With MS-PBEl, we obtain for the (100) surface of HgTl4S2 (P-1) (15.5 Å film) a calculated electronic band gap of 1.28 eV.
Calculations on a substitutional Hg impurity at the Al site (Hg_Al) (next to 8 Al and 3 Mn) in γ2-Mn₅Al₈ (substituted fraction x = 1/16) with DFT-r2SCAN yield a lattice parameter along the a axis of 12.89 Å, a c lattice constant of 7.995 Å, an average bond length at the dopant site (11 nearest neighbors) of 2.824 Å and a relative variation of the volume per atom of 2.484 %.